According to r2SCAN+rVV10, Ta0.35Ti0.35Al0.3O2.02 glass (remark: a learned potential made the glass) has a mass per unit volume of 5.398 g/cc, a Young's modulus E of 118 GPa, an avg. CN of cations of 5.32, an average distance between bonded atoms of 1.917 angstrom and a formation energy of -3.15 eV/atom.

According to r2SCAN+rVV10, lanthanum hafnium aluminum oxynitride glass (La0.54Hf0.24Al0.22O0.679N0.627) (remark: a learned potential made the glass) has a mass per unit volume of 6.641 g/cc, a Young's modulus E of 94.1 GPa, an avg. CN of cations of 5.57, an average distance between bonded atoms of 2.330 angstrom and a formation energy of -2.56 eV/atom.

At the r2SCAN+rVV10 level, Hf0.53Ge0.28Zn0.19O1.81 glass (remark: a learned potential made the glass) shows a mass per unit volume of 7.385 g/cc, a Young's modulus E of 115 GPa, an avg. CN of cations of 5.46, an average distance between bonded atoms of 2.018 angstrom and a formation energy of -2.84 eV/atom.

At the r2SCAN+rVV10 level, amorphous Hf73Si27 oxide (remark: a learned potential made the glass) shows a mass per unit volume of 7.466 g/cc, a Young's modulus E of 118 GPa, an avg. CN of cations of 5.68, an average distance between bonded atoms of 2.012 angstrom and a formation energy of -3.49 eV/atom.

At the r2SCAN+rVV10 level, aluminum lanthanum yttrium hafnium oxynitride glass (Al0.54La0.25Y0.13Hf0.08O0.786N0.503) (remark: a learned potential made the glass) shows a mass per unit volume of 5.017 g/cc, a Young's modulus E of 118 GPa, an avg. CN of cations of 5.03, an average distance between bonded atoms of 2.158 angstrom and a formation energy of -2.66 eV/atom.

According to r2SCAN+rVV10, a-Al0.42Si0.35Hf0.23O1.24N0.37 (remark: a learned potential made the glass) has a mass per unit volume of 4.574 g/cc, a Young's modulus E of 136 GPa, an avg. CN of cations of 4.61, an average distance between bonded atoms of 1.864 angstrom and a formation energy of -2.73 eV/atom.

According to r2SCAN+rVV10, Ta0.59Y0.35Si0.06O2.12 glass (remark: a learned potential made the glass) has a mass per unit volume of 6.886 g/cc, a Young's modulus E of 102 GPa, an avg. CN of cations of 6.14, an average distance between bonded atoms of 2.103 angstrom and a formation energy of -3.32 eV/atom.

At the r2SCAN+rVV10 level, Sb0.45Se0.36Ge0.12Si0.07 glass (remark: a learned potential made the glass) shows a mass per unit volume of 5.163 g/cc, a Young's modulus E of 25.0 GPa, a CN_avg of 2.92, an average distance between bonded atoms of 2.643 angstrom and a formation energy of -0.0821 eV/atom.

At the r2SCAN+rVV10 level, silicon boron oxynitride glass (Si0.78B0.22O1.025N0.577) (remark: a learned potential made the glass) shows a mass per unit volume of 2.426 g/cc, a Young's modulus E of 110 GPa, an avg. CN of cations of 3.75, an average distance between bonded atoms of 1.629 angstrom and a formation energy of -2.10 eV/atom.

At the r2SCAN+rVV10 level, In0.46Sn0.24Zn0.2Ga0.1O1.52 glass (remark: a learned potential made the glass) shows a mass per unit volume of 6.450 g/cc, a Young's modulus E of 105 GPa, an avg. CN of cations of 5.30, an average distance between bonded atoms of 2.082 angstrom and a formation energy of -1.76 eV/atom.

According to r2SCAN+rVV10, Te0.56Ge0.32Se0.12 glass (remark: a learned potential made the glass) has a mass per unit volume of 5.207 g/cc, a Young's modulus E of 20.0 GPa, a CN_avg of 2.67, an average distance between bonded atoms of 2.618 angstrom and a formation energy of 0.0128 eV/atom.

At the r2SCAN+rVV10 level, Ta0.42Te0.58O2.21 glass (remark: a learned potential made the glass) shows a mass per unit volume of 6.259 g/cc, a Young's modulus E of 59.8 GPa, an avg. CN of cations of 4.65, an average distance between bonded atoms of 1.956 angstrom and a formation energy of -1.97 eV/atom.

According to r2SCAN+rVV10, Zn0.39Al0.23Sn0.21In0.17O1.41 glass (remark: a learned potential made the glass) has a mass per unit volume of 5.633 g/cc, a Young's modulus E of 119 GPa, an avg. CN of cations of 4.90, an average distance between bonded atoms of 2.005 angstrom and a formation energy of -2.04 eV/atom.

According to r2SCAN+rVV10, amorphous Hf70Ta12Zr10La8 oxide (remark: a learned potential made the glass) has a mass per unit volume of 8.675 g/cc, a Young's modulus E of 133 GPa, an avg. CN of cations of 6.51, an average distance between bonded atoms of 2.136 angstrom and a formation energy of -3.65 eV/atom.

According to r2SCAN+rVV10, Si0.64Al0.36O1.82 glass (remark: a learned potential made the glass) has a mass per unit volume of 2.393 g/cc, a Young's modulus E of 79.6 GPa, an avg. CN of cations of 4.05, an average distance between bonded atoms of 1.673 angstrom and a formation energy of -3.00 eV/atom.

According to r2SCAN+rVV10, In0.55Sn0.26Si0.1Al0.09O1.68 glass (remark: a learned potential made the glass) has a mass per unit volume of 6.112 g/cc, a Young's modulus E of 113 GPa, an avg. CN of cations of 5.42, an average distance between bonded atoms of 2.065 angstrom and a formation energy of -2.03 eV/atom.